| formula | case | functional | remark | transition-state level, with the zero of energy at the separated reactants [eV] | ΔE, separated reactants → adsorbed products [eV] | reaction energy from the separated reactants to the separated products [eV] |
|---|---|---|---|---|---|---|
| amorphous SiO2 with 4.1 OH per nm² | reaction [C4H10O2Si]H* + HfCp(NMe2)3 → [C4H10O2Si]Hf(C5H5)(NMe2)2* + HNMe2 (HfCp(NMe2)3 = (cyclopentadienyl)tris(dimethylamido)hafnium) at a full inhibitor layer of butyltrihydroxysilane (bound by Si(nBu)(OH)3 + H* → SiC4H11O2* + H2O; 2.8 per nm²), less one molecule per cell,, 1.45 nm² cell | ωB97M-V//r²SCAN+rVV10 | not checked against measurements; one patch of a glass that a learned potential made; the slab has a lower form | -1.00 | -2.21 | -1.53 |